Simulation summary

compound, symmetry, case, theory, remark, electron effective mass [m_e]
Lu2BiAlO6, I4/m, -, TPSS, -, 0.49
Sr2AlTaO6, P4/mmm, at the lattice parameters of Sr2ScTaO6, PW91, -, 0.44
Ge3Si3N8, C2, -3% biaxial strain in the (100) plane, PBE, -, 0.45
HgGaAlTe4, I-4, -, PBEsol, doubtful, 0.12
ordered AlP0.25As0.5Sb0.25, Pmm2, +2% (001) biaxial strain, PBEsol, -, 0.28
BaSrHfSnO6, Pmmm, -, LDA, -, 0.35
Sb2Sn2O7, Fd-3m, -, PBEsol, -, 0.39
ordered AlP0.5As0.25Sb0.25, Cm, -, PBE, doubtful, 0.33